Relaxed structures from a DFT study of interstitial O near the interface of Hf0.5Zr0.5O2/SiO2 on Si(001)

They can include metastable forms and reference structures, such as a clean host or a free molecule. Learned potentials proposed many of the starting structures, and made any amorphous part.

A periodic cell (H4Hf17O131Si122Zr16, charge -2), relaxed in r2SCAN:
290
Lattice="10.8885 0 0 0 10.8885 0 1.0861 -0.355 38.0228" pbc="T T T"
O 2.816 2.746 0.182
O 8.274 8.128 0.227
Si 9.413 9.29 0.236
Si 3.991 3.878 0.28
Si 1.969 7.081 0.331
Si 1.552 1.739 0.393
Si 4.084 9.419 0.421
Si 7.158 6.976 0.481
Si 7.464 1.816 0.561
Si 9.144 3.595 0.596
Si 0.208 8.173 1.516
Si 2.795 0.075 1.615
Si 8.448 0.04 1.706
Si 5.638 2.809 1.655
Si 2.982 5.493 1.699
Si 5.602 8.209 1.743
Si 0.065 2.774 1.841
Si 8.274 5.4 1.794
Si 4.24 1.4 2.978
Si 9.756 6.817 2.984
Si 1.495 9.546 2.99
Si 7.003 9.59 3.044
Si 1.526 4.176 3.056
Si 4.3 6.821 3.121
Si 9.748 1.312 3.19
Si 6.895 4.123 3.162
Si 5.599 0.045 4.385
Si 8.318 2.723 4.444
Si 2.896 2.762 4.375
Si 0.183 5.508 4.433
Si 2.877 8.207 4.386
Si 8.377 8.185 4.367
Si 0.225 -0.034 4.49
Si 5.609 5.488 4.533
Si 1.576 1.391 5.789
Si 6.952 1.379 5.789
Si 4.221 4.099 5.808
Si 9.705 4.111 5.777
Si 1.537 6.86 5.785
Si 7.027 6.856 5.806
Si 9.707 9.515 5.8
Si 4.254 9.56 5.766
Si 8.334 0.014 7.124
Si 5.609 2.747 7.148
Si 11.074 2.747 7.139
Si 2.88 5.49 7.144
Si 5.633 8.21 7.145
Si 2.922 0.037 7.166
Si 8.364 5.468 7.169
Si 11.066 8.175 7.172
Si 4.287 1.395 8.537
Si 9.69 1.379 8.489
Si 1.535 4.13 8.506
Si 6.975 4.099 8.511
Si 4.268 6.826 8.505
Si 1.543 9.546 8.511
Si 7 9.563 8.518
Si 9.718 6.822 8.55
Si 11.032 -0.002 9.847
Si 5.667 0.042 9.888
Si 8.325 2.725 9.873
Si 2.929 2.8 9.856
Si 5.624 5.462 9.878
Si 11.071 5.456 9.905
Si 2.925 8.197 9.874
Si 8.342 8.193 9.894
Si 1.538 1.397 11.099
Si 9.664 4.096 11.229
Si 1.562 6.834 11.24
Si 6.968 6.829 11.244
Si 4.328 9.551 11.223
Si 7.002 1.377 11.31
Si 4.295 4.12 11.294
Si 9.682 9.553 11.285
Si 2.942 0.102 12.432
Si 11.046 2.67 12.476
Si 2.947 5.53 12.632
Si 8.314 5.475 12.608
Si 11.084 8.187 12.601
Si 8.307 -0.022 12.72
Si 5.656 2.748 12.689
Si 5.659 8.193 12.656
Si 1.521 4.059 13.755
Si 1.645 9.615 13.773
Si 4.255 1.33 13.963
Si 9.762 1.332 13.965
Si 9.707 6.833 13.962
Si 6.99 4.138 14.072
Si 4.243 6.927 14.08
Si 6.981 9.493 14.18
Si 2.607 2.532 15.125
Si 10.926 5.211 15.106
Si 0.534 0.18 15.206
Si 8.711 2.982 15.229
Si 3.261 8.781 15.246
Si 5.074 10.414 15.265
Si 5.824 5.776 15.378
Si 8.222 7.868 15.502
O 1.536 1.401 15.607
O 9.834 4.102 15.678
O 7.038 6.786 15.802
H 0.837 5.849 16.173
O 3.027 3.288 16.489
O 8.169 2.215 16.552
O 11.214 10.262 16.611
H 5.353 -0.043 16.664
O 2.48 8.646 16.7
O 5.072 5.423 16.771
O 8.906 8.161 16.96
Si 1.303 9.374 17.593
O 6.454 3.575 17.892
O 9.981 5.961 17.938
Si 2.528 3.384 18.041
Si 7.844 2.751 18.061
O 1.025 4.037 18.076
Si 5.285 4.656 18.188
Si 9.77 7.547 18.223
O 11.229 8.255 18.239
O 9.203 3.534 18.512
O 2.515 1.924 18.694
O 3.798 4.195 18.681
Si 10.466 4.576 18.678
O 2.043 10.257 18.713
O 7.427 1.515 18.972
O 5.922 5.584 19.338
O 8.998 7.803 19.633
Si 2.047 0.709 19.66
O 6.579 10.096 19.977
O 11.419 0.997 20.102
O 10.731 4.924 20.206
Si 7.457 0.559 20.278
O 9.029 0.214 20.482
Si 6.402 5.228 20.866
O 2.986 0.583 20.951
O 7.853 4.593 21.087
Si 10.245 0.999 21.207
Si 9.232 8.071 21.241
Hf 5.998 8.815 21.356
O 5.303 4.173 21.474
O 6.394 6.709 21.535
O 10.461 8.996 21.527
O 6.987 1.281 21.627
O 9.955 2.531 21.646
O 3.267 5.742 21.712
Zr 9.773 4.489 21.868
O 4.139 8.228 21.918
O 9.344 6.664 22.082
O 7.893 8.665 22.054
O 2.867 3.14 22.242
O 1.55 7.674 22.246
Si 3.918 4.361 22.26
Si 3.019 7.167 22.432
O 10.648 0.323 22.625
O 5.396 10.29 22.581
Hf 3.128 1.048 22.894
O 11.375 4.858 23.178
Zr 11.544 9.234 23.224
O 2.538 9.985 23.301
Zr 7.664 6.671 23.404
Hf 6.589 0.858 23.537
O 4.894 1.93 23.613
O 1.506 1.799 23.788
O 6.542 5.029 23.824
O 3.898 4.588 23.907
O 8.485 1.936 23.982
O 8.946 4.882 23.983
O 3.399 7.171 24.084
O 5.933 7.629 24.084
Hf 1.87 3.818 24.214
Zr 4.425 9.2 24.151
Hf 10.423 1.442 24.442
O 11.544 7.768 24.76
Zr 10.527 5.963 24.889
O 8.843 7.404 24.892
O 6.221 10.147 24.867
O 10.834 10.433 24.941
Zr 7.58 3.581 25.049
Hf 5.116 5.923 25.02
O 3.707 0.324 25.142
O 11.052 3.249 25.348
O 6.623 1.66 25.515
O 1.519 5.46 25.534
Zr 4.577 2.186 25.809
O 5.669 4.013 25.941
O 2.738 2.991 25.95
O 3.74 8.758 26.013
Hf 2.246 7.299 26.099
O 6.824 6.242 26.34
O 8.619 9.769 26.365
O 9.917 1.433 26.62
O 3.879 6.043 26.577
Zr 6.852 10.572 26.738
O 8.097 3.673 26.925
O 10.015 6.129 26.869
Hf 8.392 7.614 26.886
O 1.47 0.751 27.019
O 1.402 9.065 27.031
Hf 10.53 10.312 26.971
Zr 3.096 10.398 27.105
Hf 1.002 2.677 27.214
O 4.774 0.923 27.408
O 6.702 8.727 27.615
Zr 6.608 4.82 27.889
O 10.031 8.453 28.032
O 7.29 1.07 28.145
O 2.035 6.844 28.157
O 10.34 3.723 28.254
O 4.938 3.705 28.423
O 2.23 3.756 28.405
Hf 8.999 2.108 28.47
Zr 3.486 5.361 28.55
O 8.097 6.186 28.606
O 4.157 9.415 28.571
O 9.93 0.153 28.825
Hf 9.927 5.56 28.895
O 5.317 6.31 28.921
Zr 0.883 8.356 29.047
Zr 5.651 1.801 29.294
Hf 5.679 8.23 29.314
O 11.723 1.93 29.433
O 7.375 3.329 29.4
O 1.949 10.146 29.358
O 3.67 1.538 29.847
O 5.611 -0.046 30.077
O 11.019 6.747 30.108
Hf 2.301 2.917 30.299
O 7.269 8.264 30.441
Hf 3.669 10.376 30.412
O 9.233 1.95 30.497
O 2.957 5.057 30.457
Zr 10.818 0.475 30.641
O 9.472 4.643 30.855
O 11.076 9.252 30.864
O 4.432 8.473 30.954
O 5.749 2.675 31.321
Zr 7.839 3.241 31.455
O 1.898 0.968 31.673
O 0.992 3.731 31.717
Si 7.596 8.42 31.991
Si 10.505 4.478 32.072
O 3.383 3.359 32.243
O 7.044 5.009 32.162
O 2.272 7.261 32.246
Hf 10.931 7.812 32.212
O 8.976 7.687 32.343
O 7.516 9.963 32.426
O 9.892 0.268 32.475
Zr 2.44 5.216 32.496
Si 4.772 2.65 32.612
O 3.146 9.888 32.636
O 7.673 1.728 32.759
O 11.114 5.802 32.75
O 6.373 7.661 32.862
Hf 3.972 7.999 32.914
Si 8.386 0.304 33.026
Si 2.735 0.526 32.994
O 4.26 1.151 33.008
O 4.645 5.975 33.008
O 9.72 3.563 33.19
Si 6.298 5.999 33.157
O 5.388 3.372 33.954
O 11.066 8.725 33.98
O 1.944 0.786 34.37
O 2.362 5.259 34.489
O 7.101 5.885 34.6
O 8.209 0.101 34.662
Si 9.936 3.446 34.827
O 3.335 7.702 34.842
O 11.459 2.877 35.191
O 8.745 2.54 35.418
O 9.574 4.927 35.379
O 9.188 7.482 35.374
Si 10.68 8.163 35.424
Si 1.924 1.951 35.494
O 3.437 2.583 35.462
Si 5.06 2.84 35.457
Si 8.411 6.071 35.539
Si 2.394 6.534 35.469
Si 7.751 1.274 35.653
O 6.142 1.617 35.651
O 11.775 7.046 35.834
O 5.389 3.847 36.717
O 10.728 9.263 36.672
O 2.845 5.962 36.947
O 1.838 1.258 36.979
O 7.811 6.001 37.066
O 8.08 0.795 37.169
H 5.83 9.643 37.247
H 10.733 3.682 37.305
O 4.084 7.936 37.975

A periodic cell (H4Hf17O131Si122Zr16), relaxed in r2SCAN:
290
Lattice="10.8885 0 0 0 10.8885 0 1.0861 -0.355 38.0228" pbc="T T T"
O 2.87 2.763 0.153
O 8.335 8.17 0.188
Si 4.044 3.893 0.293
Si 9.483 9.322 0.262
Si 1.605 1.768 0.43
Si 2.015 7.091 0.385
Si 4.115 9.431 0.426
Si 7.221 7.023 0.479
Si 9.204 3.635 0.642
Si 7.531 1.872 0.656
Si 2.841 0.093 1.628
Si 0.255 8.194 1.55
Si 8.508 0.061 1.738
Si 5.678 2.844 1.698
Si 3.043 5.505 1.727
Si 5.651 8.237 1.741
Si 8.318 5.445 1.808
Si 0.125 2.807 1.873
Si 4.28 1.419 2.998
Si 9.797 6.845 3.01
Si 1.544 9.572 3.012
Si 1.581 4.2 3.086
Si 4.361 6.846 3.133
Si 7.05 9.611 3.056
Si 9.806 1.337 3.214
Si 6.941 4.167 3.184
Si 5.643 0.063 4.396
Si 2.94 2.778 4.397
Si 0.226 5.531 4.45
Si 2.927 8.227 4.395
Si 8.416 8.208 4.385
Si 0.274 -0.013 4.513
Si 8.362 2.75 4.452
Si 5.655 5.519 4.557
Si 1.62 1.41 5.809
Si 6.994 1.402 5.793
Si 4.265 4.12 5.819
Si 9.747 4.131 5.789
Si 1.582 6.883 5.793
Si 7.071 6.88 5.826
Si 9.748 9.537 5.812
Si 4.298 9.579 5.776
Si 8.372 0.034 7.128
Si 0.223 2.763 7.149
Si 2.919 5.506 7.15
Si 2.964 0.051 7.176
Si 5.648 2.764 7.153
Si 8.403 5.484 7.179
Si 0.217 8.193 7.177
Si 5.671 8.229 7.157
Si 4.327 1.411 8.54
Si 9.726 1.393 8.494
Si 1.572 4.147 8.509
Si 7.01 4.114 8.514
Si 4.304 6.84 8.509
Si 1.58 9.56 8.515
Si 7.038 9.582 8.522
Si 9.756 6.84 8.553
Si 11.064 0.007 9.847
Si 5.702 0.055 9.887
Si 8.355 2.735 9.87
Si 2.963 2.813 9.853
Si 5.656 5.474 9.879
Si 11.105 5.471 9.903
Si 2.957 8.207 9.874
Si 8.376 8.206 9.894
Si 1.57 1.407 11.091
Si 9.692 4.109 11.215
Si 1.591 6.845 11.237
Si 6.998 6.843 11.24
Si 4.361 9.561 11.214
Si 7.035 1.385 11.307
Si 4.325 4.13 11.291
Si 9.713 9.562 11.286
Si 2.973 0.108 12.419
Si 11.066 2.678 12.453
Si 2.968 5.535 12.624
Si 8.345 5.484 12.595
Si 5.686 8.204 12.649
Si 11.113 8.194 12.599
Si 8.333 -0.016 12.717
Si 5.682 2.751 12.679
Si 1.535 4.059 13.734
Si 1.675 9.627 13.763
Si 9.792 1.343 13.949
Si 4.286 1.328 13.951
Si 7.019 4.141 14.05
Si 9.737 6.834 13.956
Si 4.26 6.936 14.063
Si 7.004 9.503 14.178
Si 2.627 2.527 15.084
Si 10.943 5.2 15.097
Si 0.561 0.196 15.185
Si 8.733 2.985 15.21
Si 3.281 8.784 15.238
Si 5.849 5.78 15.332
Si 5.095 10.416 15.266
Si 8.238 7.862 15.48
O 1.57 1.403 15.633
O 9.851 4.098 15.705
O 7.055 6.783 15.791
H 0.85 5.829 16.175
O 3.065 3.335 16.424
O 8.171 2.203 16.532
O 11.2 10.252 16.582
H 5.367 -0.037 16.667
O 5.102 5.415 16.735
O 2.482 8.641 16.696
O 8.907 8.119 16.966
Si 1.282 9.356 17.549
O 6.461 3.558 17.914
Si 7.846 2.725 18.03
Si 2.58 3.383 17.967
O 10.018 5.919 17.978
O 1.053 3.976 18.067
Si 5.295 4.655 18.139
Si 9.778 7.508 18.203
O 11.219 8.246 18.241
O 9.211 3.482 18.523
O 2.66 1.901 18.582
Si 10.492 4.504 18.637
O 3.81 4.215 18.654
O 1.977 10.252 18.701
O 7.439 1.507 18.985
O 5.92 5.587 19.308
Si 2.065 0.752 19.534
O 8.99 7.726 19.632
O 11.446 1.245 19.906
O 6.64 10.073 19.983
O 10.738 4.768 20.205
Si 7.517 0.539 20.264
O 9.111 0.233 20.438
Si 6.369 5.201 20.818
O 2.938 0.575 20.877
Si 10.372 1.004 21.064
O 7.823 4.559 21.076
Si 9.199 7.993 21.224
Hf 5.989 8.8 21.322
O 5.293 4.146 21.458
O 6.36 6.671 21.522
O 10.394 8.946 21.543
O 7.07 1.202 21.658
O 3.264 5.731 21.692
Zr 9.726 4.453 21.814
O 10.018 2.394 21.892
O 4.14 8.215 21.917
O 7.86 8.586 22.044
O 9.345 6.599 22.101
O 2.859 3.118 22.184
Si 3.899 4.339 22.222
O 1.545 7.647 22.178
O 11.012 0.261 22.359
Si 3.017 7.153 22.403
O 5.378 10.272 22.584
Hf 3.16 1.019 22.789
Zr 0.684 9.203 23.131
O 11.309 4.758 23.152
O 2.573 9.949 23.293
Zr 7.584 6.625 23.358
Hf 6.576 0.832 23.55
O 4.896 1.93 23.596
O 1.599 1.779 23.755
O 6.46 5 23.849
O 3.845 4.563 23.883
O 8.861 4.843 23.94
Hf 10.434 1.519 23.971
O 8.411 1.936 24.016
O 3.34 7.165 24.073
O 5.872 7.594 24.083
Hf 1.853 3.79 24.198
Zr 4.428 9.175 24.152
Zr 10.445 5.996 24.739
O 11.476 7.811 24.704
O 8.728 7.425 24.836
O 10.61 10.602 24.785
O 6.268 10.118 24.886
Zr 7.514 3.582 25.036
Hf 5.028 5.91 25.019
O 3.729 0.292 25.099
O 10.993 3.04 25.289
O 1.404 5.442 25.471
O 6.571 1.647 25.56
Zr 4.535 2.178 25.779
O 2.695 2.986 25.947
O 5.586 4.003 25.966
Hf 2.137 7.279 26.061
O 3.685 8.725 26.058
O 6.692 6.261 26.365
O 3.763 6.014 26.561
O 9.829 5.963 26.628
O 8.618 9.66 26.619
Hf 8.33 7.492 26.838
Hf 10.52 10.394 26.831
Zr 6.827 10.603 26.779
O 1.459 0.741 26.915
O 7.988 3.68 26.935
O 1.256 9.078 26.93
Zr 3.029 10.429 26.963
O 9.926 1.42 27.101
Hf 0.925 2.68 27.195
O 4.704 0.85 27.398
O 6.383 8.825 27.621
Zr 6.472 4.859 27.917
O 1.854 6.808 28.094
O 9.967 7.847 28.122
O 7.278 1.088 28.226
O 10.39 3.87 28.245
Hf 8.86 2.465 28.437
O 2.218 3.739 28.391
O 4.874 3.62 28.494
O 8.09 5.961 28.521
Zr 3.363 5.437 28.558
Hf 10.015 5.805 28.824
O 5.22 6.383 28.911
O 2.788 9.655 28.94
O 10.602 10.29 28.927
Zr 11.714 8.477 29.055
Zr 5.597 1.812 29.283
O 0.894 1.835 29.432
O 7.269 3.404 29.462
Hf 5.817 8.304 29.473
O 5.386 10.52 29.766
O 3.692 1.488 29.959
O 7.633 7.611 29.974
O 11.083 6.912 30.232
O 9.236 1.843 30.343
Hf 2.33 2.941 30.283
O 2.88 5.087 30.45
O 7.486 8.975 30.61
Hf 3.583 10.347 30.594
Zr 10.867 0.462 30.654
O 9.561 4.64 30.815
O 4.434 8.469 30.978
O 0.928 9.351 30.973
O 5.844 2.464 31.345
Zr 7.916 3.223 31.472
O 1.949 0.859 31.695
O 1.046 3.668 31.755
O 3.507 3.368 32.142
Si 10.576 4.497 32.056
O 7.076 4.923 32.147
Hf 11.187 7.862 32.228
Si 7.757 8.554 32.213
O 2.4 7.211 32.339
O 9.181 7.889 32.308
O 9.858 0.085 32.379
Si 4.83 2.59 32.614
Zr 2.516 5.168 32.562
O 11.225 5.815 32.717
O 6.516 7.598 32.715
O 7.824 1.742 32.788
O 3.204 9.843 32.784
O 7.442 9.985 32.844
O 4.255 1.121 33.019
Hf 4.057 7.965 33.027
Si 2.741 0.482 33.087
O 4.758 5.972 33.05
Si 6.406 5.964 33.145
Si 8.472 0.324 33.163
O 9.77 3.612 33.189
O 5.433 3.337 33.936
O 11.231 8.759 34.004
O 1.917 0.808 34.408
O 2.438 5.244 34.525
O 7.243 5.931 34.547
O 8.493 0.253 34.788
Si 10.001 3.53 34.85
O 3.426 7.657 34.899
O 11.512 2.924 35.184
O 9.713 5.04 35.343
O 9.272 7.572 35.326
O 3.492 2.565 35.43
Si 10.785 8.213 35.448
Si 1.959 1.983 35.539
O 8.758 2.712 35.461
Si 5.12 2.831 35.47
Si 8.526 6.149 35.539
Si 2.452 6.508 35.54
O 6.231 1.622 35.622
Si 7.856 1.387 35.74
O 11.837 7.045 35.831
O 5.446 3.848 36.708
O 10.842 9.296 36.691
O 1.874 1.3 37.008
O 2.882 5.94 37.002
O 7.894 6.061 37.035
O 8.146 0.903 37.236
H 5.845 9.652 37.237
H 10.757 3.684 37.323
O 4.118 7.94 37.972

A periodic cell (H4Hf17O131Si122Zr16, charge -1, net moment 1 μB), relaxed in r2SCAN:
290
Lattice="10.8885 0 0 0 10.8885 0 1.0861 -0.355 38.0228" pbc="T T T"
O 2.812 2.755 0.207
Si 9.414 9.292 0.219
Si 3.99 3.883 0.265
Si 1.972 7.08 0.312
O 8.276 8.134 0.251
Si 1.549 1.744 0.382
Si 4.088 9.424 0.406
Si 7.468 1.82 0.54
Si 7.161 6.976 0.469
Si 9.151 3.602 0.579
Si 0.212 8.175 1.521
Si 2.8 0.079 1.612
Si 8.448 0.046 1.706
Si 5.642 2.812 1.656
Si 2.982 5.496 1.705
Si 5.604 8.214 1.74
Si 0.062 2.779 1.842
Si 8.28 5.399 1.794
Si 4.243 1.404 2.97
Si 1.527 4.177 3.05
Si 9.758 6.819 2.977
Si 1.498 9.552 2.985
Si 7.006 9.593 3.036
Si 4.302 6.827 3.115
Si 9.747 1.316 3.187
Si 6.898 4.127 3.159
Si 5.603 0.05 4.386
Si 2.898 2.764 4.379
Si 0.183 5.51 4.436
Si 2.879 8.214 4.391
Si 8.378 8.187 4.37
Si 0.226 -0.031 4.491
Si 8.319 2.728 4.45
Si 5.61 5.492 4.534
Si 1.576 1.393 5.788
Si 6.953 1.381 5.789
Si 4.224 4.103 5.807
Si 9.707 4.114 5.778
Si 1.539 6.862 5.783
Si 7.028 6.857 5.803
Si 9.709 9.518 5.798
Si 4.257 9.565 5.764
Si 8.336 0.016 7.13
Si 11.076 2.749 7.146
Si 5.635 8.213 7.15
Si 2.924 0.04 7.171
Si 5.61 2.75 7.154
Si 2.883 5.492 7.15
Si 8.364 5.471 7.175
Si 11.068 8.178 7.176
Si 4.287 1.398 8.539
Si 9.691 1.381 8.491
Si 1.537 4.133 8.508
Si 6.977 4.101 8.514
Si 4.27 6.829 8.506
Si 1.546 9.548 8.512
Si 7.001 9.565 8.52
Si 9.718 6.825 8.551
Si 5.668 0.044 9.895
Si 11.034 0 9.854
Si 8.326 2.727 9.882
Si 2.93 2.802 9.864
Si 5.626 5.465 9.886
Si 11.072 5.459 9.911
Si 2.926 8.2 9.881
Si 8.343 8.194 9.901
Si 1.54 1.398 11.103
Si 9.666 4.099 11.232
Si 1.563 6.836 11.242
Si 6.97 6.831 11.249
Si 4.331 9.551 11.226
Si 7.002 1.378 11.315
Si 4.297 4.122 11.299
Si 9.683 9.555 11.289
Si 2.943 0.103 12.444
Si 11.048 2.671 12.487
Si 2.947 5.533 12.639
Si 8.316 5.476 12.62
Si 11.084 8.187 12.609
Si 8.307 -0.022 12.728
Si 5.657 2.75 12.699
Si 5.662 8.196 12.666
Si 1.521 4.065 13.759
Si 1.647 9.613 13.775
Si 4.257 1.331 13.972
Si 9.763 1.33 13.967
Si 9.71 6.834 13.969
Si 6.991 4.139 14.078
Si 4.242 6.93 14.083
Si 6.982 9.496 14.187
Si 2.607 2.538 15.137
Si 10.931 5.215 15.123
Si 0.535 0.177 15.219
Si 8.712 2.98 15.244
Si 3.261 8.783 15.259
Si 5.078 10.419 15.279
Si 5.822 5.777 15.392
Si 8.226 7.869 15.517
O 1.534 1.402 15.598
O 9.837 4.101 15.672
O 7.039 6.787 15.795
H 0.846 5.852 16.184
O 3.022 3.295 16.493
O 8.167 2.209 16.555
O 11.218 10.255 16.614
H 5.364 -0.038 16.675
O 2.478 8.641 16.703
O 5.064 5.429 16.776
O 8.909 8.163 16.965
Si 1.305 9.369 17.608
O 6.45 3.579 17.872
O 9.979 5.958 17.927
Si 7.837 2.752 18.069
Si 2.523 3.385 18.053
O 1.019 4.037 18.073
Si 5.283 4.656 18.197
Si 9.771 7.541 18.235
O 11.23 8.249 18.241
O 9.198 3.536 18.504
O 2.514 1.92 18.688
O 3.795 4.197 18.683
Si 10.461 4.577 18.684
O 2.051 10.257 18.712
O 7.411 1.518 18.972
O 5.926 5.583 19.337
O 8.995 7.798 19.635
Si 2.05 0.708 19.667
O 6.578 10.092 19.971
O 11.421 0.991 20.098
O 10.726 4.934 20.205
Si 7.455 0.554 20.277
O 9.03 0.216 20.463
Si 6.404 5.228 20.871
O 2.994 0.583 20.95
O 7.854 4.589 21.079
Si 10.242 0.998 21.201
Si 9.23 8.072 21.246
Hf 5.996 8.816 21.358
O 5.302 4.173 21.47
O 6.397 6.71 21.533
O 10.462 8.996 21.518
O 6.992 1.276 21.627
O 9.954 2.533 21.628
O 3.266 5.741 21.709
Zr 9.77 4.488 21.873
O 4.138 8.226 21.913
O 9.342 6.664 22.082
O 7.893 8.669 22.055
O 2.868 3.138 22.239
O 1.548 7.674 22.243
Si 3.918 4.361 22.259
Si 3.017 7.165 22.429
O 10.639 0.324 22.621
O 5.392 10.293 22.579
Hf 3.131 1.048 22.899
O 11.374 4.856 23.174
Zr 11.543 9.234 23.221
O 2.536 9.984 23.297
Zr 7.663 6.675 23.408
Hf 6.589 0.858 23.538
O 4.896 1.933 23.613
O 1.504 1.798 23.784
O 6.542 5.031 23.821
O 3.897 4.587 23.905
O 8.486 1.94 23.978
O 8.945 4.882 23.979
O 3.398 7.171 24.081
O 5.931 7.63 24.081
Zr 4.423 9.199 24.148
Hf 1.869 3.816 24.212
Hf 10.422 1.441 24.441
O 11.545 7.768 24.757
Zr 10.528 5.963 24.885
O 8.845 7.405 24.892
O 6.22 10.147 24.865
O 10.834 10.432 24.939
Zr 7.58 3.582 25.047
Hf 5.115 5.923 25.017
O 3.706 0.326 25.136
O 11.052 3.249 25.346
O 6.624 1.659 25.515
O 1.519 5.459 25.53
Zr 4.579 2.188 25.808
O 2.737 2.99 25.948
O 5.669 4.014 25.938
O 3.738 8.758 26.009
Hf 2.244 7.299 26.096
O 6.826 6.242 26.336
O 8.62 9.766 26.364
O 9.916 1.433 26.618
O 3.879 6.044 26.576
Zr 6.854 10.571 26.734
O 8.097 3.671 26.924
O 10.016 6.128 26.866
Hf 8.393 7.613 26.885
O 1.469 0.75 27.015
O 1.402 9.064 27.03
Hf 10.529 10.311 26.968
Zr 3.095 10.399 27.097
Hf 1.001 2.677 27.21
O 4.772 0.92 27.405
O 6.7 8.727 27.612
Zr 6.608 4.82 27.886
O 10.033 8.449 28.033
O 7.289 1.07 28.141
O 2.026 6.836 28.154
O 10.339 3.723 28.254
O 4.937 3.702 28.418
O 2.23 3.753 28.404
Hf 8.998 2.108 28.466
Zr 3.485 5.36 28.544
O 8.099 6.183 28.604
O 4.144 9.406 28.569
O 9.927 0.153 28.822
Hf 9.93 5.563 28.888
O 5.316 6.309 28.919
Zr 0.886 8.356 29.043
Zr 5.649 1.797 29.287
Hf 5.678 8.23 29.308
O 11.721 1.928 29.431
O 7.371 3.326 29.398
O 1.94 10.149 29.361
O 3.67 1.534 29.851
O 5.609 -0.055 30.065
O 11.017 6.749 30.116
Hf 2.299 2.914 30.294
O 7.267 8.26 30.441
Hf 3.667 10.371 30.404
O 9.228 1.946 30.497
O 2.956 5.058 30.456
Zr 10.817 0.472 30.635
O 9.469 4.641 30.854
O 11.068 9.251 30.86
O 4.431 8.47 30.954
O 5.75 2.667 31.319
Zr 7.837 3.237 31.448
O 1.895 0.97 31.677
O 0.992 3.73 31.714
Si 7.592 8.421 31.989
Si 10.504 4.476 32.067
O 3.383 3.358 32.242
O 7.043 5.006 32.165
O 2.269 7.26 32.247
Hf 10.924 7.804 32.194
O 8.971 7.69 32.352
O 7.509 9.965 32.424
O 9.892 0.264 32.475
Zr 2.438 5.216 32.483
Si 4.77 2.647 32.605
O 3.147 9.887 32.638
O 7.674 1.732 32.771
O 11.111 5.797 32.753
O 6.37 7.66 32.863
Hf 3.971 7.999 32.904
Si 8.385 0.303 33.019
Si 2.735 0.525 32.991
O 4.258 1.154 33.021
O 4.642 5.973 33.009
O 9.723 3.559 33.191
Si 6.294 5.998 33.151
O 5.387 3.373 33.95
O 11.075 8.713 33.974
O 1.946 0.784 34.373
O 2.356 5.252 34.488
O 7.098 5.886 34.601
O 8.209 0.095 34.661
Si 9.936 3.444 34.82
O 3.337 7.701 34.848
O 11.459 2.878 35.199
O 8.753 2.537 35.43
Si 5.059 2.839 35.444
O 9.573 4.923 35.384
O 9.192 7.479 35.387
Si 10.687 8.154 35.412
Si 1.923 1.953 35.484
O 3.438 2.582 35.479
Si 8.412 6.068 35.526
Si 2.394 6.531 35.455
Si 7.752 1.273 35.639
O 6.143 1.621 35.658
O 11.781 7.048 35.853
O 5.387 3.849 36.713
O 10.727 9.263 36.666
O 2.849 5.954 36.943
O 1.835 1.262 36.98
O 7.813 5.999 37.064
O 8.074 0.791 37.165
H 5.83 9.646 37.23
H 10.757 3.703 37.301
O 4.086 7.938 37.982
